HSE06 + Boltzmann transport with a constant mean free path predicts that tantalum trisulphide (C2/m, #12) (relaxed using the r2SCAN functional, b the shortest axis and a the longest) (remark: the same calculation in r2SCAN missed its lab check; without dispersion, so weakly bound layers or chains may lie too far apart; the mean Hall coefficient's sign depends on the scattering that is assumed; may not be converged; so anisotropic that a polycrystal's value can lie far from the mean; numerically unsure, as it hardly conducts in one direction) has a Hall carrier concentration nH at 295 K (from the magnitude of the mean RH) of 0.662 ×10²² cm⁻³.